harmonic transition-state theory on r2SCAN+rVV10//rev-vdW-DF2 run on reaction IrCp(CO)2* + O* → Ir(CO)2* + cyclo[CH(O)CHCHCHCH]* on Ir(100) (remark: the same calculation in rev-vdW-DF2 missed its lab check on barriers; an adsorbate's ring lies on the surface, and has nearly left its metal; a much lower path may exist) finished: log10 of the forward rate constant in s⁻¹ (200 °C, per site at unit coverages) = -4.4, log10 of the forward rate constant in s⁻¹ (300 °C, per site at unit coverages) = -1.2, log10 of the forward rate constant in s⁻¹ (400 °C, per site at unit coverages) = 1.1
harmonic transition-state theory on r2SCAN+rVV10//rev-vdW-DF2 run on reaction CH3OH* → CH3* + OH* on Rh(111) precovered with 2.5 Me-amd per nm², 1.57 nm² cell, Me-amd: N,N'-dimethylacetamidinate (remark: the same calculation in rev-vdW-DF2 missed its lab check on clean surfaces' barriers; the barrier may be too high, as the path starts above the reactants' lowest state; the slab's lower magnetic state isn't used) finished: log10 of the forward rate constant in s⁻¹ (200 °C) = -7.4, log10 of the forward rate constant in s⁻¹ (300 °C) = -3.9, log10 of the forward rate constant in s⁻¹ (400 °C) = -1.5, log10 of the backward rate constant in s⁻¹ (300 °C, per site at unit coverages) = -7.0, log10 of the reaction probability per collision from the gas (300 °C, if the layer doesn't block it) = -12.4
harmonic transition-state theory on r2SCAN+rVV10//rev-vdW-DF2 run on iodine-assisted abstraction NH3* + I* → NH2* + HI* on Mo(110) precovered with 6.2 I per nm², simulation cell of 1.12 nm² in the surface plane (remark: the same calculation in rev-vdW-DF2 missed its lab check on clean surfaces' barriers; the barrier may be too high, as the path starts above the reactants' lowest state) finished: log10 of the forward rate constant in s⁻¹ (200 °C, per site at unit coverages) = -6.6, log10 of the forward rate constant in s⁻¹ (300 °C, per site at unit coverages) = -3.2, log10 of the forward rate constant in s⁻¹ (400 °C, per site at unit coverages) = -0.8, log10 of the backward rate constant in s⁻¹ (300 °C, per site at unit coverages) = 10.6
harmonic transition-state theory on rev-vdW-DF2 run on reaction Ru(chd)(CO)3* → Ru(cyclo[CH2CHCHCHCHCH])(CO)3* + H* on Ru(10-15), chd: 1,3-cyclohexadiene (remark: this method missed its lab check on barriers; the barrier may be far too high, as the path may not begin at the reactant's lowest pose; it probably has a faster way to split) finished: log10 of the forward rate constant in s⁻¹ (200 °C) = 1.8, log10 of the forward rate constant in s⁻¹ (300 °C) = 3.6, log10 of the forward rate constant in s⁻¹ (400 °C) = 4.9